Al₃Hf (space group I4/mmm, No. 139), Hfᵢ, D0_22 structure
functional: RPBE
remark: the same calculation in r2SCAN missed its lab check on diffusion in compounds; its lowest form is Hf on Al's site plus Al interstitial; a lower path may exist
saddle-point energy relative to the unreconstructed defect, along c: 1.11 eV